Calculated properties

Task: estimate the PET-OMat-S (machine-learned potential) result for the (010) surface of Sc3Ir2Co [Cmmm] (20.1 Å film).
Answer: surface energy 1.7 J/m²

Task: estimate the PBEsol+DMFT result for tungsten molybdenum chromium nitride (W3Mo3Cr2N8) [P3m1, No. 156].
Answer: largest local d moment surviving at long times in the paramagnet 1.097 μB and max. d-shell μ_inst 2.155 μB

Task: estimate the r²SCAN result for beryllium copper iodide (BeCu2I4) [I-42m, No. 121].
Answer: directionally averaged hole effective mass (harmonic mean) 0.738 m_0

Q: What does r²SCAN give for ZnCdMgSe2S [C2, No. 5]?
A: The directionally averaged hole effective mass (harmonic mean) is 0.425 m_0.